First-principles data

crystal & case & method & remark & r$_{min}$ from H to the host [Å] & number of host atoms coordinating H \\
\hline
single H atom inserted into amorphous Ta$_{4}$N & avg. over cells, site of lowest energy & DFT-r2SCAN & a learned potential made the glass & 1.94 & 3.7 \\